We ran r²SCAN on a free-standing (001) slab, 1.11 nm thick, of NiSi [Pnma] (16 atomic planes, both surfaces ending in Si 0.59 Å above the adjacent Ni plane as cut, ordered N overlayer adsorbed on the upper surface at a coverage of 5.9 atoms nm⁻²) (remark: not checked against measurements) and found that its adsorption energy per N atom (against ½ N2, negative if bound, without zero-point energy) is -0.14 eV.